Calculated properties

According to DFT (r2SCAN), sodium lithium niobium oxide (NaLi₂NbO₄) [Pmn2₁, orthorhombic] has a V/N of 12.4 Å3/atom.